## amorphous ternary oxide containing indium and zinc in a mole ratio of 2 to 1, O atom (neighbours Zn at 1.94 Å (which has 4 O), In at 2.14 Å (6 O), In at 2.23 Å (6 O), In at 2.38 Å (4 O); 2.79 Å from the defect) at an O vacancy (charge +1; the missing O was bonded to 3 In; nearest metals In at 1.8 Å, In at 2.3 Å, In at 3.4 Å, In at 3.6 Å and In at 3.7 Å)
r2SCAN meta-GGA results
remark: not checked against measurements; a learned potential made the glass; it may ionize in a larger cell; this form is never the stable one in HSE06
isotropic ¹⁷O hyperfine coupling: -60.8 MHz
principal ¹⁷O hyperfine value (smallest in size): -52.0 MHz
principal ¹⁷O hyperfine value (middle in size): -52.1 MHz
principal ¹⁷O hyperfine value (largest in size): -78.1 MHz

## amorphous InGaZnO4, O atom (neighbours Ga at 1.81 Å (which has 3 O), Zn at 2.01 Å (4 O), In at 2.11 Å (5 O); 4.11 Å from the defect) at an O vacancy holding one H (charge 0; as H on metal; the missing O was bonded to 1 Ga and 2 Zn; nearest metals Zn at 1.9 Å, Ga at 1.9 Å, Zn at 2.2 Å, Ga at 2.8 Å and Zn at 2.9 Å)
HSE06 on r²SCAN geometries results
remark: not checked against measurements; a learned potential made the glass; the structure isn't a minimum in HSE06; this form is never the stable one in HSE06
isotropic ¹⁷O hyperfine coupling: -38.9 MHz
principal ¹⁷O hyperfine value (smallest in size): -25.0 MHz
principal ¹⁷O hyperfine value (middle in size): -25.4 MHz
principal ¹⁷O hyperfine value (largest in size): -66.4 MHz

## a-InGaZnO (In:Ga:Zn = 2:1:1), O atom (neighbours In at 2.05 Å (which has 5 O), In at 2.06 Å (5 O), In at 2.17 Å (6 O); 2.97 Å from the defect) at an O vacancy (charge +1; the missing O was bonded to 3 In and 1 Ga; nearest metals In at 1.9 Å, Ga at 2.2 Å, In at 2.7 Å, In at 3.4 Å and In at 3.6 Å)
LAK on r²SCAN geometries results
remark: not checked against measurements; a learned potential made the glass; this form is never the stable one in HSE06
isotropic ¹⁷O hyperfine coupling: -63.1 MHz
principal ¹⁷O hyperfine value (smallest in size): -52.3 MHz
principal ¹⁷O hyperfine value (middle in size): -52.6 MHz
principal ¹⁷O hyperfine value (largest in size): -84.3 MHz

## a-InGaZnO (In:Ga:Zn = 1:4:1), O atom (neighbours Ga at 1.87 Å (which has 4 O), Ga at 1.87 Å (4 O), Ga at 2.00 Å (4 O); 4.96 Å from the defect) at an O vacancy holding one H (charge 0; as H on metal; the missing O was bonded to 1 In, 2 Ga and 1 Zn; nearest metals Ga at 1.8 Å, Zn at 2.1 Å, In at 2.3 Å, Ga at 2.5 Å and Ga at 3.5 Å)
LAK on r²SCAN geometries results
remark: not checked against measurements; a learned potential made the glass; it may ionize in a larger cell; this form is never the stable one in HSE06
isotropic ¹⁷O hyperfine coupling: -133 MHz
principal ¹⁷O hyperfine value (smallest in size): -126 MHz
principal ¹⁷O hyperfine value (middle in size): -127 MHz
principal ¹⁷O hyperfine value (largest in size): -147 MHz

## a-InGaZnO (In:Ga:Zn = 1:2:1), O atom (neighbours Zn at 1.95 Å (which has 4 O), Zn at 1.97 Å (5 O), In at 2.11 Å (5 O), Zn at 2.13 Å (4 O); 2.52 Å from the defect) at interstitial H (charge 0; as unbonded H; nearest metals Zn at 2.3 Å, Ga at 2.5 Å, Zn at 2.7 Å, Ga at 2.7 Å and In at 2.7 Å)
HSE06 on r²SCAN geometries results
remark: a learned potential made the glass; this form is never the stable one in HSE06
isotropic ¹⁷O hyperfine coupling: -14.3 MHz
principal ¹⁷O hyperfine value (smallest in size): -6.2 MHz
principal ¹⁷O hyperfine value (middle in size): -6.4 MHz
principal ¹⁷O hyperfine value (largest in size): -30.1 MHz

## a-InGaZnO (In:Ga:Zn = 1:3:2), O atom (neighbours Ga at 1.80 Å (which has 4 O), Zn at 1.94 Å (5 O), Zn at 1.95 Å (4 O); 2.33 Å from the defect) at interstitial H (charge 0; as H on metal; nearest metals Zn at 1.9 Å, Zn at 2.5 Å, Ga at 2.5 Å, Zn at 2.7 Å and Ga at 3.0 Å)
LAK on r²SCAN geometries results
remark: a learned potential made the glass; the structure isn't a minimum in HSE06; this form is never the stable one in HSE06
isotropic ¹⁷O hyperfine coupling: -31.1 MHz
principal ¹⁷O hyperfine value (smallest in size): -10.7 MHz
principal ¹⁷O hyperfine value (middle in size): -11.3 MHz
principal ¹⁷O hyperfine value (largest in size): -71.2 MHz

## a-InGaZnO (In:Ga:Zn = 1:1:2), O atom (neighbours Ga at 1.82 Å (which has 3 O), Zn at 1.87 Å (4 O), Zn at 1.95 Å (4 O); 3.23 Å from the defect) at an O vacancy holding one H (charge 0; as H on metal; the missing O was bonded to 1 Ga and 3 Zn; nearest metals Zn at 1.8 Å, Ga at 1.8 Å, Zn at 2.9 Å, Zn at 3.4 Å and Zn at 3.4 Å)
r2SCAN meta-GGA results
remark: not checked against measurements; a learned potential made the glass; this form is never the stable one in HSE06
isotropic ¹⁷O hyperfine coupling: -46.6 MHz
principal ¹⁷O hyperfine value (smallest in size): -28.0 MHz
principal ¹⁷O hyperfine value (middle in size): -28.8 MHz
principal ¹⁷O hyperfine value (largest in size): -83.1 MHz

## amorphous ternary oxide containing gallium and zinc in a mole ratio of 5 to 1, O atom (neighbours Ga at 1.80 Å (which has 3 O), Ga at 2.04 Å (5 O), Ga at 2.09 Å (5 O); 2.95 Å from the defect) at an O vacancy (charge +1; the missing O was bonded to 3 Ga and 1 Zn; nearest metals Ga at 1.6 Å, Ga at 1.9 Å, Zn at 2.6 Å, Ga at 2.8 Å and Ga at 3.6 Å)
LAK on r²SCAN geometries results
remark: not checked against measurements; a learned potential made the glass; this form is never the stable one in HSE06
isotropic ¹⁷O hyperfine coupling: -41.2 MHz
principal ¹⁷O hyperfine value (smallest in size): -19.8 MHz
principal ¹⁷O hyperfine value (middle in size): -20.9 MHz
principal ¹⁷O hyperfine value (largest in size): -82.9 MHz

## amorphous ternary oxide containing gallium and zinc in a mole ratio of 1 to 1, O atom (neighbours Ga at 1.86 Å (which has 5 O), Ga at 1.94 Å (5 O), Zn at 1.99 Å (5 O), Zn at 2.16 Å (5 O); 2.51 Å from the defect) at interstitial H (charge 0; as H on metal; nearest metals Zn at 1.7 Å, Zn at 2.4 Å, Ga at 2.6 Å, Zn at 2.9 Å and Ga at 3.0 Å)
LAK on r²SCAN geometries results
remark: a learned potential made the glass; this form is never the stable one in HSE06
isotropic ¹⁷O hyperfine coupling: -40.1 MHz
principal ¹⁷O hyperfine value (smallest in size): -23.8 MHz
principal ¹⁷O hyperfine value (middle in size): -24.1 MHz
principal ¹⁷O hyperfine value (largest in size): -72.5 MHz

## amorphous Ga2O3, O atom (neighbours Ga at 1.90 Å (which has 4 O), Ga at 1.91 Å (4 O), Ga at 2.00 Å (5 O); 2.62 Å from the defect) at an O vacancy (charge +1; the missing O was bonded to 3 Ga; nearest metals Ga at 1.8 Å, Ga at 1.8 Å, Ga at 1.9 Å, Ga at 3.4 Å and Ga at 3.5 Å)
LAK on r²SCAN geometries results
remark: not checked against measurements; a learned potential made the glass; this form is never the stable one in HSE06
isotropic ¹⁷O hyperfine coupling: -75.0 MHz
principal ¹⁷O hyperfine value (smallest in size): -62.0 MHz
principal ¹⁷O hyperfine value (middle in size): -63.0 MHz
principal ¹⁷O hyperfine value (largest in size): -101 MHz

## a-InGaZnO (In:Ga:Zn = 2:3:1), O atom (neighbours Ga at 1.83 Å (which has 3 O), Ga at 1.90 Å (4 O), In at 2.48 Å (6 O); 3.06 Å from the defect) at an O vacancy holding one H (charge 0; as H on metal; the missing O was bonded to 1 In and 2 Ga; nearest metals Ga at 1.8 Å, Ga at 1.9 Å, In at 2.2 Å, Ga at 3.5 Å and Ga at 3.8 Å)
r2SCAN meta-GGA results
remark: not checked against measurements; a learned potential made the glass; this form is never the stable one in HSE06
isotropic ¹⁷O hyperfine coupling: -35.7 MHz
principal ¹⁷O hyperfine value (smallest in size): -20.0 MHz
principal ¹⁷O hyperfine value (middle in size): -20.7 MHz
principal ¹⁷O hyperfine value (largest in size): -66.3 MHz

## amorphous In-Ga oxide (In:Ga = 1:5), O atom (neighbours Ga at 1.83 Å (which has 3 O), Ga at 1.84 Å (4 O), In at 2.16 Å (5 O); 3.55 Å from the defect) at an O vacancy holding one H (charge 0; as H on metal; the missing O was bonded to 3 Ga; nearest metals Ga at 1.8 Å, Ga at 2.0 Å, Ga at 2.7 Å, Ga at 3.1 Å and Ga at 3.4 Å)
r2SCAN meta-GGA results
remark: not checked against measurements; a learned potential made the glass; this form is never the stable one in HSE06
isotropic ¹⁷O hyperfine coupling: -87.0 MHz
principal ¹⁷O hyperfine value (smallest in size): -74.0 MHz
principal ¹⁷O hyperfine value (middle in size): -75.0 MHz
principal ¹⁷O hyperfine value (largest in size): -111 MHz

## amorphous ternary oxide containing indium and gallium in a mole ratio of 1 to 1, O atom (neighbours In at 2.14 Å (which has 6 O), In at 2.16 Å (4 O), In at 2.21 Å (5 O); 2.85 Å from the defect) at an O vacancy (charge +1; the missing O was bonded to 2 In and 1 Ga; nearest metals In at 2.1 Å, In at 2.3 Å, Ga at 3.3 Å, In at 3.4 Å and In at 3.6 Å)
r2SCAN meta-GGA results
remark: not checked against measurements; a learned potential made the glass; it may ionize in a larger cell; this form is never the stable one in HSE06
isotropic ¹⁷O hyperfine coupling: -62.4 MHz
principal ¹⁷O hyperfine value (smallest in size): -53.1 MHz
principal ¹⁷O hyperfine value (middle in size): -53.3 MHz
principal ¹⁷O hyperfine value (largest in size): -80.7 MHz

## amorphous In-Ga-Zn oxide (In:Ga:Zn = 1:1:4), O atom (neighbours Zn at 1.91 Å (which has 4 O), Zn at 1.94 Å (4 O), Zn at 1.95 Å (3 O), Zn at 2.09 Å (4 O); 3.51 Å from the defect) at an O vacancy (charge +1; the missing O was bonded to 4 Zn; nearest metals Zn at 1.9 Å, Zn at 2.1 Å, Zn at 2.3 Å, Zn at 3.1 Å and In at 3.5 Å)
r2SCAN meta-GGA results
remark: not checked against measurements; a learned potential made the glass; this form is never the stable one in HSE06
isotropic ¹⁷O hyperfine coupling: -30.8 MHz
principal ¹⁷O hyperfine value (smallest in size): -22.9 MHz
principal ¹⁷O hyperfine value (middle in size): -22.9 MHz
principal ¹⁷O hyperfine value (largest in size): -46.6 MHz

## a-InGaZnO (In:Ga:Zn = 2:1:3), O atom (neighbours Zn at 1.97 Å (which has 4 O), In at 2.05 Å (4 O), In at 2.06 Å (5 O); 2.92 Å from the defect) at an O vacancy holding one H (charge 0; as H on metal; the missing O was bonded to 2 In and 1 Zn; nearest metals Zn at 1.8 Å, In at 2.1 Å, In at 2.3 Å, In at 3.4 Å and Zn at 3.4 Å)
HSE06 on r²SCAN geometries results
remark: not checked against measurements; a learned potential made the glass; it may ionize in a larger cell; this form is never the stable one in HSE06
isotropic ¹⁷O hyperfine coupling: -34.9 MHz
principal ¹⁷O hyperfine value (smallest in size): -22.0 MHz
principal ¹⁷O hyperfine value (middle in size): -22.7 MHz
principal ¹⁷O hyperfine value (largest in size): -59.9 MHz

## a-InGaZnO (In:Ga:Zn = 3:2:1), O atom (neighbours In at 2.07 Å (which has 4 O), In at 2.11 Å (5 O), In at 2.26 Å (6 O); 2.43 Å from the defect) at interstitial H (charge 0; as H on metal; nearest metals Ga at 1.9 Å, In at 2.4 Å, In at 2.5 Å, In at 2.6 Å and Ga at 2.9 Å)
HSE06 on r²SCAN geometries results
remark: a learned potential made the glass; this form is never the stable one in HSE06
isotropic ¹⁷O hyperfine coupling: -18.3 MHz
principal ¹⁷O hyperfine value (smallest in size): -6.3 MHz
principal ¹⁷O hyperfine value (middle in size): -6.8 MHz
principal ¹⁷O hyperfine value (largest in size): -41.7 MHz